Calculated properties

Calculations on a strontium-on-lanthanum substitution (Sr<sub>La</sub>) in CaLaPdCu (F-43m) (1 out of 8) with HISS yield a D(E) averaged from about 0.4 eV below to about 0.4 eV above E<sub>F</sub> of 0.531 states/eV per atom.

Calculations on a neutral vacant lanthanum site (Va<sub>La</sub>) in CaLaSe<sub>2</sub> (P4/mmm) (32-atom simulation cell) with HSEsol yield a D(E) averaged from about 0.4 eV below to about 0.4 eV above E<sub>F</sub> of 0.233 states/eV per atom.

Calculations on IrAl<sub>3</sub> (P6<sub>3</sub>/mmc) with DFT-PBEsol yield a D(E) averaged from about 0.4 eV below to about 0.4 eV above E<sub>F</sub> of 0.227 states/eV per atom.

With DFT-HSE06, we obtain for In substituting for Al in Ca2Pd4AlGe3 (P-4m2) (1 in 4) a D(E) averaged from about 0.4 eV below to about 0.4 eV above E<sub>F</sub> of 0.401 states/eV per atom.

With N12, we obtain for an arsenic-on-germanium substitution (As<sub>Ge</sub>) in V<sub>4</sub>GaGe (P4/mmm) (1 out of 4) a D(E) averaged from about 0.4 eV below to about 0.4 eV above E<sub>F</sub> of 0.775 states/eV per atom.

With AM05, we obtain for TaV<sub>3</sub>Fe<sub>4</sub>P<sub>4</sub> (Pm) a D(E) averaged from about 0.4 eV below to about 0.4 eV above E<sub>F</sub> of 0.725 states/eV per atom.

Calculations on a silver-on-copper substitution (Ag<sub>Cu</sub>) (site 2 of 2) in Cu<sub>3</sub>SbTe<sub>4</sub> (I-42m) (1 out of 12) with DFT-PBEsol yield a D(E) averaged from about 0.4 eV below to about 0.4 eV above E<sub>F</sub> of 0.410 states/eV per atom.

Calculations on a copper-on-nickel substitution (Cu<sub>Ni</sub>) in MgNi<sub>2</sub>P<sub>2</sub> (I4/mmm) (1 out of 10) with SCAN+rVV10 yield a D(E) averaged from about 0.4 eV below to about 0.4 eV above E<sub>F</sub> of 0.377 states/eV per atom.

Calculations on a chlorine-on-sulfur substitution (Cl<sub>S</sub>) (next to 1 Hf and 2 Ta) in HfTa<sub>2</sub>Pt<sub>2</sub>S<sub>10</sub> (P-1) (1 out of 20) with rev-vdW-DF2 yield a D(E) averaged from about 0.4 eV below to about 0.4 eV above E<sub>F</sub> of 0.339 states/eV per atom.

With DFT-r2SCAN, we obtain for Zr<sub>5</sub>Ni<sub>3</sub> (P-4m2) a D(E) averaged from about 0.4 eV below to about 0.4 eV above E<sub>F</sub> of 0.915 states/eV per atom.

With DFT-HSE06, we obtain for Ba3Os2RuRh3P6 (F222) a D(E) averaged from about 0.4 eV below to about 0.4 eV above E<sub>F</sub> of 0.288 states/eV per atom and a BaRuRhP<sub>2</sub>–BaOsRhP<sub>2</sub> mixing energy (I-4m2 endmembers as reference) of -2.039 meV/atom.

Calculations on NbRu<sub>4</sub>CuAl<sub>4</sub> (Amm2) with DFT-HSE06 yield a D(E) averaged from about 0.4 eV below to about 0.4 eV above E<sub>F</sub> of 0.213 states/eV per atom.

Calculations on Te<sub>6</sub>As<sub>3</sub>P<sub>5</sub> (Pm) with r2SCAN+D3(BJ) yield a D(E) averaged from about 0.4 eV below to about 0.4 eV above E<sub>F</sub> of 0.192 states/eV per atom.

Calculations on Pt<sub>2</sub>Pd<sub>7</sub> (P-31m) with DFT-PBEsol yield a D(E) averaged from about 0.4 eV below to about 0.4 eV above E<sub>F</sub> of 1.666 states/eV per atom.

With DFT (LDA), we obtain for ScNi<sub>2</sub>Al (Fm-3m) a D(E) averaged from about 0.4 eV below to about 0.4 eV above E<sub>F</sub> of 0.639 states/eV per atom.

Calculations on a neutral vacant cobalt site (Va<sub>Co</sub>) in MnCoZn<sub>2</sub> (P4mm) (32-atom simulation cell) with DFT-PBEsol (remark: doubtful: it relaxed to a cell whose proportions differ from the given one's by over 8%) yield a D(E) averaged from about 0.4 eV below to about 0.4 eV above E<sub>F</sub> of 0.627 states/eV per atom, a cell spin magnetic moment of 0.001 μB and a largest local magnetic moment (spin contribution) of 2.426 μB.

With DFT-HSE06, we obtain for aluminum-site bismuth (site 4 of 7) in MoAl4 (Cm) (1/24 substitution) a D(E) averaged from about 0.4 eV below to about 0.4 eV above E<sub>F</sub> of 0.109 states/eV per atom.

Calculations on Cd3PbSSeTe2 (Fmmm) with DFT-PBEsol yield a D(E) averaged from about 0.4 eV below to about 0.4 eV above E<sub>F</sub> of 0.227 states/eV per atom.

Calculations on a neutral vacant tin site (Va<sub>Sn</sub>) (3-fold site) in Sn<sub>4</sub>Bi<sub>2</sub>P (R-3m) (28-atom simulation cell) with DFT-PBEsol yield a D(E) averaged from about 0.4 eV below to about 0.4 eV above E<sub>F</sub> of 0.515 states/eV per atom.

Calculations on a nickel-on-platinum substitution (Ni<sub>Pt</sub>) (11-fold site) in HfPt<sub>5</sub>Al (P4/mmm) (1 out of 20) with HISS yield a D(E) averaged from about 0.4 eV below to about 0.4 eV above E<sub>F</sub> of 0.224 states/eV per atom.

With DFT-PBEsol, we obtain for a rhodium-on-molybdenum substitution (Rh<sub>Mo</sub>) in D019 MoCo<sub>3</sub> (1 out of 6) a D(E) averaged from about 0.4 eV below to about 0.4 eV above E<sub>F</sub> of 1.077 states/eV per atom, a spin polarization P close to the Fermi level of 1.07 %, a cell spin magnetic moment of 8.996 μB and a largest local magnetic moment (spin contribution) of 0.646 μB.

Calculations on a neutral copper-on-platinum antisite (Cu<sub>Pt</sub>) (4-fold site) in Ba<sub>2</sub>Pt<sub>3</sub>CuGe<sub>4</sub> (P-4m2) (30-atom simulation cell) with DFT-r2SCAN yield a D(E) averaged from about 0.4 eV below to about 0.4 eV above E<sub>F</sub> of 0.479 states/eV per atom.

Calculations on a neutral native sulfur interstitial (S<sub>i</sub>) in Y<sub>6</sub>As<sub>5</sub>S (C2/m) (36-atom simulation cell) with DFT-r2SCAN yield a D(E) averaged from about 0.4 eV below to about 0.4 eV above E<sub>F</sub> of 0.127 states/eV per atom.

Calculations on a magnesium-on-copper substitution (Mg<sub>Cu</sub>) in Cu<sub>2</sub>GeTe<sub>3</sub> (Cm) (1 out of 10) with DFT-r2SCAN yield a D(E) averaged from about 0.4 eV below to about 0.4 eV above E<sub>F</sub> of 0.197 states/eV per atom.